We ran HSE on an arsenic atom occupying a germanium site (AsGe) in amorphous germanium-oxygen (33.3 at.% Ge and 66.7 at.% O) (remark: this method missed its lab check; a learned potential made the glass) and found that its site-to-site standard deviation of the vertical transition level (0 → +1) relative to the valence band maximum is 0.46 eV and its site-to-site standard deviation of the vertical transition level (-1 → 0) relative to the valence band maximum is 0.63 eV.